## ordered BaRh2GaAs0.5P0.5 [Amm2]
HSE06 hybrid DFT results
isotropic aggregate VS: 2.505 km/s
Debye characteristic temperature from elastic data: 300.0 K

## Ca3SeTe2 [Immm]
DFT (PBEsol) results
isotropic aggregate VS: 2.548 km/s
Debye characteristic temperature from elastic data: 273.1 K